DFT results

* transformation of surface-bound Hf(NH2)Br3 into surface-bound Hf(HBr)(NH)Br2 on the hafnium/nitrogen-terminated (100) face of HfN: r2SCAN+rVV10//rev-vdW-DF2 (remark: the same calculation in rev-vdW-DF2 missed its lab check) forward activation barrier from the adsorbed reactant 3.27 eV
* reaction SiH3CH3* → CH3* + SiH3* on Si-terminated NbSi2(10-12) precovered with 7.8 CH3O per nm², slab area 1.53 × 10⁻¹⁴ cm² per cell: RPBE//rev-vdW-DF2 (remark: the surface itself rearranges; an adsorbed state may be short-lived; the layer rearranges into a higher form than its reference, and a lower one may exist; only an estimate, as no saddle converged; the reactant is unbound in this method, so this means little) forward activation barrier from the adsorbed reactant 3.52 eV
* Mo(CH2CHCHCH2)3* dissociation to Mo(CH2CHCHCH2)2(CH2CHCHCH)* + H* on O/Mo(110) with 11.4 O atoms/nm², slab area 1.75 × 10⁻¹⁴ cm² per cell: r2SCAN+rVV10//rev-vdW-DF2 (remark: the same calculation in rev-vdW-DF2 missed its lab check on clean surfaces' barriers; the layer has a lower arrangement that the search missed; a lower path may have been missed) forward activation barrier from the adsorbed reactant 0.71 eV
* reaction Ni(CH2CHCH2)(Cp)* → Ni(CH2CHCH)(Cp)* + H* on Al-terminated Ni2Al3(10-11): r2SCAN+rVV10//rev-vdW-DF2 (remark: the same calculation in rev-vdW-DF2 missed its lab check; the barrier may be too low, as DFT didn't follow the whole path) forward activation barrier from the adsorbed reactant 0.60 eV, apparent activation barrier, referenced to the gas-phase reactant -0.66 eV
* the reaction CH2CH* → C2H2* + H* on Al/Cu-terminated η2-CuAl(001) (axes b < c < a): RPBE//rev-vdW-DF2 forward activation barrier from the adsorbed reactant 1.03 eV
* surface reaction CH3CCH3_ads → CH3CCH2_ads + H_ads on tetragonal MoSi2(110) terminated by both Mo and Si atoms: rev-vdW-DF2 (remark: this method missed its lab check) forward activation barrier from the adsorbed reactant 0.65 eV
* loss of one F atom from adsorbed SiF2CH3 to the Co/Si-terminated CoSi2(110) surface, leaving SiFCH3* and F*: rev-vdW-DF2 (remark: this method missed its lab check) forward activation barrier from the adsorbed reactant 0.43 eV
* reaction Ni(dmap)2* → Ni(dmap)* + dmap* on Ni/Si-terminated NiSi(111) precovered with 10.4 O per nm², 1.54 nm² cell, dmap: 1-dimethylamino-2-propoxide: rev-vdW-DF2 (remark: this method missed its lab check on clean surfaces' barriers; the surface itself rearranges; the layer rearranges into a lower form than its reference; an adsorbed state may be short-lived; the layer has a lower arrangement that the search missed; the barrier may be far too high, as the path may not begin at the reactant's lowest pose; counts from the reactant's rearranged layer; the top may be too high, as its layer is in a higher form than the reactant's; may include a further rebuilding of the surface; a lower path may have been missed) forward activation barrier from the adsorbed reactant 1.62 eV
* dissociation step Ni(PF3)4(ad) → Ni(PF3)3(ad) + PF3(ad) on Al/Ni-terminated NiAl(110) precovered with 21.9 × 10¹⁴ Ni atoms/cm², slab area 1.64 × 10⁻¹⁴ cm² per cell: r2SCAN+rVV10//rev-vdW-DF2 (remark: the same calculation in rev-vdW-DF2 missed its lab check on clean surfaces' barriers; may include the slab's own magnetism; the program warned about an electronic state; only an estimate, as no saddle converged; further bonds break past the saddle) forward activation barrier from the adsorbed reactant 0.24 eV, apparent activation barrier, referenced to the gas-phase reactant -0.49 eV, transition-state energy relative to that on the clean surface, both referenced to the gas phase -1.49 eV
* the reaction Rh(Me-amd)(CO)2* → Rh(CO)2* + Me-amd* on Rh(111) precovered with 1.9 Me-amd per nm², 1.57 nm² cell, Me-amd: N,N'-dimethylacetamidinate: rev-vdW-DF2 (remark: this method missed its lab check on clean surfaces' barriers; the saddle has no imaginary mode on a rigid slab; the saddle is mainly another motion than the bond's breaking) forward activation barrier from the adsorbed reactant 0.09 eV, apparent activation barrier, referenced to the gas-phase reactant -3.26 eV
* ligand-dissociation step Pt(cyclo[CH2CH2CHCHCH2CHCHCH])(CH3)2* ⟶ Pt(CH3)2* + cyclo[CH2CH2CHCHCH2CHCHCH]* at the Pt(111) surface: r2SCAN+rVV10//rev-vdW-DF2 (remark: the same calculation in rev-vdW-DF2 missed its lab check; an adsorbate's ring lies on the surface, and has nearly left its metal) forward activation barrier from the adsorbed reactant 0.72 eV
* the reaction HCOOH* → HCO* + OH* on Ru(0001) precovered with 1.3 dmbd per nm², 1.59 nm² cell, dmbd: 2,3-dimethylbutadiene: rev-vdW-DF2 (remark: this method missed its lab check on clean surfaces' barriers) forward activation barrier from the adsorbed reactant 0.20 eV
* reaction Ir(hfac)(CO)2* → Ir(CF3C(O)CC(CF3)O)(CO)2* + H* on Ir(211) precovered with 5.5 H per nm², 1.82 nm² cell, hfac: hexafluoroacetylacetonate: RPBE//rev-vdW-DF2 forward activation barrier from the adsorbed reactant 1.49 eV, apparent activation barrier, referenced to the gas-phase reactant 1.29 eV, transition-state energy relative to that on the clean surface, both referenced to the gas phase 1.24 eV
* reaction Al(N(CH3)2)(MeCp)* → Al(N(CH3)2)* + (MeCp)* on Al-terminated D023-ZrAl3(110): optB88-vdW//rev-vdW-DF2 (remark: the same calculation in rev-vdW-DF2 missed its lab check) forward activation barrier from the adsorbed reactant 0.61 eV
* reaction cyclo[C(CH3)(SiCl3)CHCHCHCH]* → cyclo[C(CH3)(SiCl2)CHCHCHCH]* + Cl* on Si-terminated ZrSi2(021) (axes c < a < b): rev-vdW-DF2 (remark: this method missed its lab check) forward activation barrier from the adsorbed reactant 1.09 eV, apparent activation barrier, referenced to the gas-phase reactant -0.03 eV
* the reaction AlH(CH3)2* → AlH(CH3)* + CH3* on Al-terminated Al3Ta(110) precovered with 8.6 CH3O per nm², 1.4 nm² cell: optB88-vdW//rev-vdW-DF2 (remark: the same calculation in rev-vdW-DF2 missed its lab check on clean surfaces' barriers; the surface itself rearranges; the layer rearranges into a higher form than its reference, and a lower one may exist; an adsorbed state may be short-lived; the layer has a lower arrangement that the search missed; only an estimate, as no saddle converged) forward activation barrier from the adsorbed reactant 1.30 eV
* loss of one H atom from adsorbed CH3CCH to the Al/Ru-terminated RuAl(110) surface, leaving CH2CCH* and H*: RPBE//rev-vdW-DF2 forward activation barrier from the adsorbed reactant 0.94 eV, apparent activation barrier, referenced to the gas-phase reactant -1.16 eV
* the reaction CO2* → CO* + O* on Ni-terminated δ-Ni2Si(100) (axes b < a < c) precovered with 5.7 CO per nm², 1.05 nm² cell: RPBE//rev-vdW-DF2 (remark: the layer rearranges into a higher form than its reference, and a lower one may exist; the reactant is unbound in this method, so this means little) forward activation barrier from the adsorbed reactant 1.06 eV
* the reaction Ni(CH2CHCH2)2* → Ni(CH2CHCH2)(CH2CHCH)* + H* on Si-terminated NiSi2(111) precovered with 2.6 N(CH3)2 per nm², 1.15 nm² cell: rev-vdW-DF2 (remark: this method missed its lab check on clean surfaces' barriers) forward activation barrier from the adsorbed reactant 1.31 eV, apparent activation barrier, referenced to the gas-phase reactant -0.82 eV, transition-state energy relative to that on the clean surface, both referenced to the gas phase 0.74 eV
* surface reaction SiH3Cl* → SiH2Cl* + H* over PtSi(011), Si-terminated, axes b < a < c, with a preadsorbed F density of 5.1 per nm², slab area 1.58 × 10⁻¹⁴ cm² per cell: optB88-vdW//rev-vdW-DF2 (remark: the same calculation in rev-vdW-DF2 missed its lab check on clean surfaces' barriers; the top lies below the separated reactants or products) forward activation barrier from the adsorbed reactant 0.55 eV
* reaction Cu(CF3C(O)CC(CF3)O)(cod)* → Cu(cod)* + CF3C(O)CC(CF3)O* on Al/Cu-terminated θ-CuAl2(101), cod: 1,5-cyclooctadiene: r2SCAN+rVV10//rev-vdW-DF2 (remark: the same calculation in rev-vdW-DF2 missed its lab check; the saddle has no imaginary mode on a rigid slab) forward activation barrier from the adsorbed reactant 0.24 eV
* the reaction Ti(CH3)Cl3* → Ti(CH3)Cl2* + Cl* on Si-terminated C54-TiSi2(111) precovered with 17.6 H per nm², 1.36 nm² cell: rev-vdW-DF2 (remark: this method missed its lab check on clean surfaces' barriers; the surface itself rearranges; the layer rearranges into a higher form than its reference, and a lower one may exist; it may split as it lands; the layer has a lower arrangement that the search missed; the barrier may be far too high, as the path may not begin at the reactant's lowest pose; the saddle has no imaginary mode on a rigid slab; the search may have missed a lower arrangement of the layer; may include a further rebuilding of the surface) forward activation barrier from the adsorbed reactant 1.08 eV
* Cl loss from adsorbed SiCl4 to give SiCl3* and Cl* on the Co/Si termination of CoSi(100) after preadsorption of 3.4 CO/nm², slab area 1.17 × 10⁻¹⁴ cm² per cell: r2SCAN+rVV10//rev-vdW-DF2 (remark: the same calculation in rev-vdW-DF2 missed its lab check on clean surfaces' barriers; DFT didn't follow the whole path; the slab's lower magnetic state isn't used) forward activation barrier from the adsorbed reactant 0.55 eV, transition-state energy relative to that on the clean surface, both referenced to the gas phase -0.29 eV